Calculated properties

crystal & space group & method & formation energy per atom [eV atom⁻¹] \\
\hline
BeCu2SiTe4 & I-42m & MACE-MPA-0 (machine-learned potential) & -0.16 \\